Simulation summary

- Ge2As2Te5 (space group P-3m1, no. 164), Te-site Sb (SbTe) (next to 6 Ge), sublattice concentration 1/20: rev-vdW-DF2 ΔE_sub 0.6 eV
- AgPAsI (space group Pmm2, no. 25), As-site S (SAs), sublattice concentration 1/8: DFT-PBEsol ΔE_sub -0.9 eV
- β-cristobalite SiO2 (space group I-42d, no. 122), O-site F (FO), sublattice concentration 1/16: SevenNet-0 (machine-learned potential) ΔE_sub 2.5 eV
- HfTi2N3 (space group P-3m1), Sn substituting for Ti, 1 in 8: MS2 (remark: doubtful: it includes the strain energy of another functional's geometry) ΔE_sub 6.5 eV
- Ba2SnO4 (space group I4/mmm, no. 139), Sn-site Ga (GaSn), sublattice concentration 1/5: DFT-PBE ΔE_sub 1.6 eV
- chalcopyrite ZnGeAs2 (space group I-42d, no. 122), Zn-site Al (AlZn), sublattice concentration 1/8: PBE+D3 (remark: doubtful: it includes the strain energy of another functional's geometry) ΔE_sub 0.2 eV
- GeSi3C3Sn (space group P3m1, no. 156), Ge-site In (InGe), sublattice concentration 1/4: DFT-r2SCAN (remark: doubtful: it includes the strain energy of another functional's geometry) ΔE_sub 1.0 eV
- Ba2ZrTiO6 (space group Fm-3m), Nb substituting for Ti, 1 in 4: DFT-PBEsol (remark: doubtful) ΔE_sub 1.3 eV
- InAlSb2 (space group R3m, no. 160), Sb-site Sn (SnSb) (next to 3 Al and 1 In), sublattice concentration 1/14: DFT-PBE (remark: doubtful) ΔE_sub 0.8 eV
- SnCSi6 (space group R3m), Al substituting for C, 1 in 4: MACE-MPA-0 (machine-learned potential) ΔE_sub -0.7 eV
- 2H-PbI2, Pb-site Bi (BiPb), doped at 1 in 9, biaxially strained by -0.75% in the (0001) plane: MACE-MPA-0+D3(BJ) (machine-learned potential) ΔE_sub 0.9 eV
- KRbWCl6 (space group F-43m), Mo substituting for W, 1 in 4: PET-OMat-S (machine-learned potential) ΔE_sub -0.6 eV
- B1 HfN, N-site S (SN), sublattice concentration 1/16: RPBE (remark: doubtful: it includes the strain energy of another functional's geometry) ΔE_sub 2.8 eV
- ZrTiN2 (space group R-3m), O substituting for N (next to 3 Ti and 3 Zr), 1 in 16: DFT-r2SCAN ΔE_sub -1.6 eV
- Sc2InAlO6 (space group R3, no. 146), Al-site Si (SiAl), sublattice concentration 1/4: r2SCAN+rVV10 (remark: doubtful: it includes the strain energy of another functional's geometry) ΔE_sub 3.5 eV
- Ru3IrNi2Al6 (space group P4mm), Cu substituting for Ni (site 2 of 2), 1 in 4: rSCAN (remark: doubtful: it includes the strain energy of another functional's geometry) ΔE_sub 0.8 eV